At the optB88-vdW//r2SCAN+rVV10 level, the reaction Ru(C5H5)* + H2 → RuH* + CpH on amorphous SiO2 with 4.1 OH per nm², carrying the product of O-H* + RuCp2 → O-Ru(C5H5)* + CpH (surface cell area 1.45 nm²) (remark: not checked against measurements; one patch of a glass that a learned potential made; the precursor's own reaction is doubtful; the slab has a lower form) shows a reaction energy with the products still adsorbed, referenced to the separated reactants of 0.06 eV, a reaction energy including product desorption, relative to the separated reactants of 4.10 eV, a reaction energy from the separated reactants to the separated products, with the surface annealed of 2.92 eV and an energy required to desorb the gaseous product of 4.04 eV.
At the HISS level, a Si₂Ge≡Ge• centre near the SiO2/relaxed Si0.5Ge0.5(001) interface (at a depth of 0.9 Å in the Si0.5Ge0.5 from interface 1) (remark: one site in one model; the same calculation in HSE06 failed its lab check on Si and SiC) shows an effective correlation energy U_eff at charge state 0 of 0.91 eV.
According to r2SCAN+rVV10, the reaction Hf(hfac)* + F* + Hhfac(g) → Hf(hfac)2* + HF(g) at a top Hf atom (originally bonded to 6 F) on HfF4(100) (1.52 nm² cell) (remark: not checked against measurements; a state may be metastable; crowded by its periodic images) has a ligand uptake energy (negative = exothermic) of -0.08 eV.
At the rev-vdW-DF2 level, an ordered monolayer of the phosphonic acid C11H25O3P (R-PO(OH)2 → RPO3H* + H*, R = undecyl, H* on a surface anion) on pristine m-ZrO2(-111) (grafting density 2.25 molecules/nm², 1 per simulation cell) (remark: this kind of calculation missed its lab check; protons moved, so the layer isn't quite the equation's product) shows a ML thickness (top atom of uncoated substrate to top atom of film, leaving out H) of 8.0 Å.
At the scalar-relativistic r2SCAN level, the K + Pd system (two neutral atoms in free space) (lowest electronic state found, unrestricted calculation) shows a number of spin-up minus spin-down electrons with the atoms 0.6 Å apart of 1, a number of spin-up minus spin-down electrons with the atoms 0.7 Å apart of 1, a number of spin-up minus spin-down electrons with the atoms 0.8 Å apart of 1, a number of spin-up minus spin-down electrons with the atoms 0.9 Å apart of 1, a number of spin-up minus spin-down electrons with the atoms 1 Å apart of 1 and a number of spin-up minus spin-down electrons with the atoms 1.1 Å apart of 1.
According to ωB97M-V//ωB97X-D3(BJ), the gas-phase reaction SnS2⁻ → SnS + S⁻ (remark: not checked against measurements) has an E_diss at 0 K of 2.51 eV.
According to r2SCAN with HSE06 band edges, interstitial Cr in ZnInGaO4 (space group R3m) (in the growth that favours it most, with chemical potentials relative to the elements of -1.77 eV for Cr) (remark: a lower state may be missing; an unsure finite-size correction; not checked against measurements) has an energy of formation for net charge +3 with the electron chemical potential at the VBM of -4.22 eV and a formation energy ΔEf with the Fermi level at the center of the bandgap of 0.32 eV.
According to PBEsol on r2SCAN geometries, Cu_i migration in titanium nitride (space group Fm-3m, cubic) (remark: not checked against measurements) has an activation energy for migration in three dimensions of 1.27 eV and a solution energy at the highest saddle point, relative to bulk Cu of 8.94 eV.